melt-quenched amorphous InGaZnO4 (quench rate 270 K/ps), Zn atom (bonded to 4 O; 3.33 Å from the defect) at interstitial H (charge +1; as a hydroxyl; nearest metals In at 2.4 Å, In at 2.6 Å, Zn at 2.8 Å, Zn at 2.8 Å and Ga at 2.8 Å)
functional: r2SCAN meta-GGA
remark: not checked against measurements; a learned potential made the glass; without the cell's charged background, about 0.2 eV higher per unit of positive charge; with the core hole its sign may differ
Zn 1s binding energy shift without final-state effects, relative to the Zn average in the defect-free film: 0.46 eV
initial-state contribution to the Zn 1s binding energy shift, referenced to the same atom with no defect present: 0.17 eV

amorphous multicomponent oxide with In, Ga and Zn cations in a mole ratio of 1:3:6, Zn atom (bonded to 5 O; 3.39 Å from the defect) at interstitial H (charge -1; as H on metal; nearest metals Ga at 1.6 Å, Ga at 2.3 Å, Zn at 2.6 Å, Zn at 3.1 Å and Zn at 3.3 Å)
functional: r2SCAN meta-GGA
remark: not checked against measurements; a learned potential made the glass; usually not the lowest form at this charge; without the cell's charged background, about 0.2 eV higher per unit of positive charge; with the core hole its sign may differ
Zn 1s binding energy shift without final-state effects, relative to the Zn average in the defect-free film: 0.28 eV
initial-state contribution to the Zn 1s binding energy shift, referenced to the same atom with no defect present: -0.01 eV